Computed values

Task: estimate the GGA-PBEsol result for V<sub>In</sub><sup>0</sup> in AgInGeSe<sub>4</sub> (space group #82) (35-atom cell) (remark: doubtful: this method may have relaxed the cell to another structure than the given one).
Answer: total magnetization of the cell 0.467 Bohr magnetons and largest on-site spin moment 0.072 Bohr magnetons